Formula & Space group & Method & Valence-band separation Ev1 − Ev2 [eV] \\
\hline
NaLi2YAs2 & P-3m1 & r²SCAN & 0.20 \\
Ca3BiP & Pmmn & r²SCAN+rVV10 & 0.00 \\